Calculations on Ti5AlPb2 (I4/mcm, No. 140) with r2SCAN+SOC (remark: doubtful: it includes the strain energy of another functional's geometry) yield a formation enthalpy of -0.25 eV atom⁻¹.
With SG4, we obtain for Hf2CuGe2 (C2/m, No. 12) (remark: doubtful: it includes the strain energy of another functional's geometry) a formation enthalpy of -0.66 eV atom⁻¹.
Calculations on Ta3V3RhNi (R3) with hybrid DFT (HSE06) yield a formation enthalpy of -0.24 eV atom⁻¹.
With vdW-DF3-opt2, we obtain for Nb4AlGeC2 (P-6m2) (remark: doubtful: it includes the strain energy of another functional's geometry) a formation enthalpy of -0.59 eV atom⁻¹.
With DFT (r2SCAN), we obtain for Mg5Zn (P4/mmm) a formation enthalpy of -0.01 eV atom⁻¹.
With SevenNet-l3i5 (machine-learned potential), we obtain for CdBeZnHgTe4 (I-4, No. 82) a formation enthalpy of -0.37 eV atom⁻¹.
Calculations on La5ZnPb3 (P63/mcm) with SevenNet-0 (machine-learned potential) yield a formation enthalpy of -0.57 eV atom⁻¹.
With rev-vdW-DF2, we obtain for WMo2Se3Te3 (Cm, No. 8) a formation enthalpy of -0.40 eV atom⁻¹.
Calculations on ordered InP0.75As0.25 (P3m1, No. 156) with PET-MAD-S 1.6 (machine-learned potential) yield a formation enthalpy of -0.37 eV atom⁻¹.
With hybrid DFT (HSE06), we obtain for ordered Mg0.6Zn0.4 (Immm, No. 71) (remark: doubtful: it includes the strain energy of another functional's geometry) a formation enthalpy of -0.04 eV atom⁻¹.
With PET-OMat-S (machine-learned potential), we obtain for CoWP2 (P6_3/mmc, No. 194) a formation enthalpy of -0.51 eV atom⁻¹.
With DFT (r2SCAN), we obtain for Cd2SnSeS3 (P1, No. 1) a formation enthalpy of -0.63 eV atom⁻¹.
Calculations on HfSi6C7 (Imm2) with PET-OMAD-S (machine-learned potential) yield a formation enthalpy of -0.17 eV atom⁻¹.
Calculations on Rb2GeClBr3 (Immm, No. 71) with rSCAN (remark: doubtful: it includes the strain energy of another functional's geometry) yield a formation enthalpy of -1.54 eV atom⁻¹.
With r2SCAN+D3(BJ), we obtain for TaGeTe4 (Cmc2_1, No. 36) a formation enthalpy of -0.21 eV atom⁻¹.
With DFT-PBEsol, we obtain for Cd4HgS3Se2 (Imm2) a formation enthalpy of -0.51 eV atom⁻¹.
Calculations on Zn3S2Se (Cmc2_1, No. 36) with vdW-DF2 (remark: doubtful: it includes the strain energy of another functional's geometry) yield a formation enthalpy of -0.85 eV atom⁻¹.
Calculations on CuO2Br (R-3m, No. 166) with hybrid DFT (HSE06) (remark: doubtful: it includes the strain energy of another functional's geometry) yield a formation enthalpy of 0.04 eV atom⁻¹.
With BLYP, we obtain for NiAg2CuIr3 (Cm, No. 8) (remark: doubtful: it includes the strain energy of another functional's geometry) a formation enthalpy of 0.38 eV atom⁻¹.
Calculations on AgAlSe2 (P42/m) with LAK (remark: doubtful: it includes the strain energy of another functional's geometry) yield a formation enthalpy of -0.68 eV atom⁻¹.
Calculations on Sr2RuCuO6 (I4/m) with DFT-PBEsol yield a formation enthalpy of -1.75 eV atom⁻¹.
With DFT (LDA), we obtain for Zn3Ga2Sn3N8 (P-4, No. 81) a formation enthalpy of -0.37 eV atom⁻¹.
With optPBE-vdW, we obtain for Mo5Pt4 (I4/mmm, No. 139) (remark: doubtful: it includes the strain energy of another functional's geometry) a formation enthalpy of -0.21 eV atom⁻¹.
With DFT (LDA), we obtain for Ca2CdI6 (C2/m, No. 12) (remark: doubtful: it includes the strain energy of another functional's geometry) a formation enthalpy of -1.59 eV atom⁻¹.